Calculated properties

PBEsol predicts that diffusion of the pair of substitutional Sb and a vacancy on Si sites along the (101) twin boundary in C54 TiSi2 (a < b < c) (remark: not checked against measurements) has an energy of the defect at the boundary minus that of the same defect in bulk TiSi2 of -1.11 eV.